Simulation summary

When a single Zn atom adsorbed on the pristine β-Si$_{3}$N$_{4}$(0001) surface is calculated with r²SCAN+rVV10 (remark: the surface is metastable, as it has a lower form), the shortest adatom–N bond length at the saddle point of the hop with the lowest activation energy is 2.12 Å, the z$_{TS}$ − z$_{top}$(clean) for the lowest-barrier hop is 0.65 Å, the QTAIM (Bader) charge at the saddle point of the lowest-barrier hop is 0.74 e and the absolute value of the Hirshfeld-projected spin moment on the adatom, easiest-hop TS is 0.52 μ_B.